Calculated properties

We ran PBE0-D3(BJ) on the gas-phase reaction HfCl3(OSiMe3) → HfCl3 + OSiMe3 and found that its R(Hf-O_LG) in the reactant, LG = leaving group is 1.871 Å, its summed Wiberg-Mayer bond order to the departing ligand is 1.14, its relaxed force constant of the dissociating bond is 471 N/m, its q_Bader(leaving ligand) in the reactant is -0.57 e and its ΔE_elec for dissociation into unrelaxed fragments is 608 kJ/mol.

When the gas-phase dissociative ionization e⁻ + SiMe3Cl → SiMe3 + Cl⁺ + 2 e⁻ is calculated with ωB97M-V//ωB97X-D3(BJ) (remark: not checked against measurements), the 0 K thermochemical threshold energy is 18.14 eV.

We ran r2SCAN on a Zn atom (bonded to 5 O; to 4 O without the defect; 2.62 Å from the defect) at an O vacancy holding two H (charge 0; as two H on metals; the missing O was bonded to 1 Ga and 3 Zn; nearest metals Zn at 2.0 Å, Zn at 2.1 Å, Ga at 2.6 Å, Zn at 2.8 Å and Zn at 3.3 Å) in amorphous oxide with a metal composition of In:Ga:Zn = 1:3:6 (remark: such values missed their lab check; a learned potential made the glass) and found that its electric quadrupole interaction constant C_Q(⁶⁷Zn) is -30.1 MHz and its ηQ is 0.84.

We ran rev-vdW-DF2 on C adatom on Ru(0001) already carrying 5.9 CO species/nm² (A = 1.02 nm²) (remark: this method missed its lab check on clean surfaces) and found that its ΔE_form (ref. CH4(g) and H2(g)) is 1.24 eV and its change in adsorption energy relative to the clean surface (positive = weaker binding) is 0.14 eV.

When substitutional S on the Al site at the Σ3 (112)[1-10] symmetric tilt grain boundary of CsCl-type RhAl (most stable solute configuration, Γ = 1/0.87 atoms/nm²) is calculated with r2SCAN, the nearest Rh neighbour distance from the S solute is 2.31 Å, the nearest Al neighbour distance from the S solute is 2.49 Å, the q_Bader of the S solute is -0.76 e and the sulfur solute atomic volume from Voronoi analysis is 14.0 Å3.

We ran HSE06-D3(BJ)//r²SCAN+rVV10 on the reaction H* + H* → H2(g) (recombinative desorption; both atoms leave one Ge atom) with both atoms from the first of two neighbouring top atoms that aren't dimerised (GeH-H and GeH-H) on H-covered Ge(001)-2×1 (surface supercell of 2.56 nm²) (remark: not checked against measurements) and found that its ΔE to the non-interacting products (reaction energy) is 0.95 eV and its ΔEr to the adsorbed product state, prior to desorption is 1.00 eV.

We ran ωB97M-V/SMD//B3LYP-D4 with no outer waters on the monocation [Fe(C3H4N2)(OH)(H2O)4]⁺ in water solution (octahedral, quintet, ligand bound by 1 ring N, protonated at ring N; ligand, in any protonation state: imidazole) and found that its Wiberg bond index between Fe and the ring N of the ligand is 0.21, its Wiberg index for the iron–hydroxide bond is 0.34, its lowest Fe–OH2 Wiberg bond index is 0.09 and its highest WBI among the Fe–H2O bonds is 0.14.

We ran ωB97M-V//ωB97X-D3(BJ) on the gas-phase dissociation GeCl3(OSiMe3)⁻ → GeCl2(OSiMe3) + Cl⁻ (remark: not checked against measurements) and found that its energy of dissociation at 0 K is 1.99 eV.

We ran HSE06 on Si on N's site next to interstitial O in β-Si3N4 (space group P63/m) (charge 0, spin 1/2, on the N site with 3 Si at a mean 1.74 Å, about C1 symmetry) (remark: this charge is never the stable one) and found that its combined contribution of all nitrogen atoms to the net spin magnetisation is 0.23 electrons, its combined contribution of all oxygen atoms to the net spin magnetisation is 0.04 electrons and its combined contribution of all silicon atoms to the net spin magnetisation is 0.72 electrons.

We ran ωB97M-V/SMD//B3LYP-D4 on the Nb2O5 model cluster NbO(OH)2-ONbO(OH)2 at the first transition state of its niobium–oxygen bond cleavage by H3PO4 in aqueous medium (3 further explicit waters, etchant at 1 mol/L, a path on which the metal first binds the new group; at this point: Nb-O forms) and found that its bond order (Wiberg) of the Nb–O linkage to the departing fragment is 0.86, its net atomic charge of the niobium centre from intrinsic atomic orbitals is 1.91 e, its partial charge on the leaving oxygen from intrinsic atomic orbital analysis is -0.81 e and its Nb-O WBO (bond being formed) is 0.11.

When interstitial O at the Σ3 (112)[1-10] symmetric tilt grain boundary in NiAl with the CsCl structure (one solute per 0.80 nm² of boundary area) is calculated with r2SCAN (remark: not checked against measurements), the segregation energy at the most stable site, relative to an interstitial site in bulk NiAl (negative = favourable) is -1.07 eV.

When a Cu_Si center in alpha-quartz SiO2 (space group P3221) (charge 0, spin 3/2, about C2 symmetry, nucleus: Cu with 4 O at 1.78 to 1.79 Å, part of the defect and with the most spin) is calculated with DD-PBE0 on HSE06 geometries (remark: transition-metal guests' couplings missed their lab check; much of the isotropic part may be the PAW potential's error; the orbital term is left out, and may be large), the ⁶³Cu isotropic hyperfine constant is -373 MHz.